Simulation summary

formula  theory  remark  energy of the segregated solute minus that at its most stable site in bulk Mo [eV]
tin diffusing along a symmetric Σ3 (112)[1-10] tilt grain boundary in BCC molybdenum  PBEsol  the same calculation in r2SCAN missed its lab check  -0.24